{"compound": "Al6GaSb7", "space_group": "No. 160", "method": "r2SCAN meta-GGA", "electron effective mass [m_0]": 0.11}
{"compound": "ZrMnCu2S4", "space_group": "No. 42", "method": "BEEF-vdW", "electron effective mass [m_0]": 1.33}
{"compound": "ordered Na0.8K0.2H", "space_group": "No. 166", "method": "r2SCAN meta-GGA", "remark": "doubtful", "electron effective mass [m_0]": 0.57}
{"compound": "Sc2Mg3O6", "space_group": "No. 160", "method": "DFT (PBEsol)", "electron effective mass [m_0]": 0.79}
{"compound": "KMg4SbBi2", "space_group": "P4/mmm", "method": "DFT (PBEsol)", "remark": "doubtful", "electron effective mass [m_0]": 0.11}
{"compound": "Y2SSe2", "space_group": "No. 12", "method": "r2SCAN meta-GGA", "remark": "doubtful", "electron effective mass [m_0]": 0.43}
{"compound": "ordered Mg0.25Cd0.5Zn0.25Se", "space_group": "No. 111", "method": "EV93", "electron effective mass [m_0]": 0.16}
{"compound": "InLi2BS4", "space_group": "No. 82", "method": "r2SCAN meta-GGA", "electron effective mass [m_0]": 0.44}
{"compound": "Zn3Te2Cl2", "space_group": "I213", "method": "HSE06 hybrid DFT", "electron effective mass [m_0]": 0.20}
{"compound": "Cs2AcLaSe2S2", "space_group": "P2/m", "method": "r2SCAN meta-GGA", "electron effective mass [m_0]": 0.57}
{"compound": "ordered MoTe0.25S0.25Se1.5", "space_group": "No. 8", "method": "rVV10", "remark": "doubtful", "electron effective mass [m_0]": 0.76}
{"compound": "Zr2Sn3S4Se6", "space_group": "P3m1", "method": "rVV10", "electron effective mass [m_0]": 0.55}